Within optB88-vdW//rev-vdW-DF2, the reaction Ti(CH3)2(Cp)* → Ti(CH3)(Cp)* + CH3* on Si/Ti-terminated Ti5Si3(0001) (remark: this method puts whole depositions too far uphill; the program warned about an electronic state) is found to have a reaction energy relative to isolated adsorbed species, without coadsorbate interactions of -0.85 eV.
the surface reaction AlHCl2* → AlCl2* + H* on aluminum-terminated D023-ZrAl3(110) was studied in rev-vdW-DF2 (remark: this method puts whole depositions too far uphill), where its reaction energy relative to isolated adsorbed species, without coadsorbate interactions equals 0.14 eV.
Within HSE06-D3(BJ)//r²SCAN+rVV10, the etch step (*Ge)GeHCl2 → *GeCl + GeHCl(g) (GeHCl leaving) on H-terminated Ge(111) (one H per surface Ge atom) (simulation box with 1.25 nm² in-plane area) (remark: not checked against measurements) is found to have a reaction energy to the adsorbed final state, before desorption of 1.19 eV.
The reaction Ge2H6(g) + Cl* → GeH3* + GeH3Cl(g) (exchange with a surface group; the two bonds swap partners) at a surface Sn atom next to Ge on Ge(001)-(2×1)-Cl surface (slab model with a 2.56 nm² lateral cell) was studied in HSE06-D3(BJ)//r²SCAN+rVV10 (remark: not checked against measurements; other bonds change too), where its E(separated products) − E(separated reactants) equals -0.42 eV, its reaction energy to the adsorbed product state, referenced to the separated reactants, before desorption equals -0.63 eV and its desorption energy of the gaseous product equals 0.21 eV.
Within optB88-vdW//rev-vdW-DF2, the dissociation of adsorbed CCHCC into adsorbed CCCC and H on the Al/Ru-terminated RuAl(110) surface (remark: not checked against measurements) is found to have a reaction energy relative to isolated adsorbed species, without coadsorbate interactions of 0.24 eV.
the reaction HfCp(NH)Cl* → HfCpCl* + NH* on Hf/N-terminated HfN(100) was studied in rev-vdW-DF2 (remark: this method puts whole depositions too far uphill), where its reaction energy relative to isolated adsorbed species, without coadsorbate interactions equals 1.60 eV.
the reaction Ru(CH2CHCHCH2)(PhEt)* + O* → Ru(cyclo[C(CHCH3)CHCHCHCHCH])(CH2CHCHCH2)* + OH* on Ru(0001) (PhEt: ethylbenzene) was studied in rev-vdW-DF2 (remark: this method puts whole depositions too far uphill; a bond is so stretched that an adsorbate may be little more than its pieces; an adsorbate's ring lies on the surface, and has nearly left its metal), where its reaction energy relative to isolated adsorbed species, without coadsorbate interactions equals -0.35 eV.
The ligand transfer F* + Al(CH3)3 → CH3* + AlF(CH3)2, which hands CH3 to a top Hf atom (originally bonded to 5 F and 3 O; already with 2 CH3 in place of as many F) on fluorinated monoclinic HfO2(-111), with 18.3 F per nm² (1.31 nm² cell) was studied in RPBE//r²SCAN+rVV10 (remark: not checked against measurements; a surface atom is also pulled from its site; the starting surface has a lower form; the surface is metastable, as it has a lower form), where its energy of reaction between the separated reactants and the separated products equals -0.40 eV, its reaction energy to the adsorbed products, referenced to the separated reactants, excluding desorption equals -1.06 eV and its product desorption energy equals 0.66 eV.